Formula	Symmetry	Case	Functional	Result
tetragonal LaPb	I4<sub>1</sub>/amd, tetragonal	-	DFT-LDA	electronic DOS in a window of about ±0.2 eV centered on the Fermi energy 0.740 states/eV per atom; mean carrier speed at the Fermi energy 4.792 10⁵ m/s
orthorhombic ReFeP (010) surface	Pnma, orthorhombic	film 5.6 angstroms in thickness	r²SCAN	electronic DOS in a window of about ±0.2 eV centered on the Fermi energy 0.801 states/eV per atom; near-E<sub>F</sub> spin polarization -15.07 %; maximum site-projected spin moment 2.180 μ_B
cubic Sc<sub>2</sub>AgGa	Fm-3m, cubic	Pt incorporated on the Ga sublattice (Pt<sub>Ga</sub>), 1 out of 8	r²SCAN	length of lattice vector a 6.761 Å; average distance from the dopant site to its 8 nearest neighbors 2.858 Å; per-atom volume change ΔV/V<sub>0</sub> -0.469 %
tetragonal NaBaAgSnSe<sub>4</sub> (100) surface	I-4, tetragonal	film 14.8 angstroms in thickness	mBEEF	calculated band gap E<sub>g</sub> 1.63 eV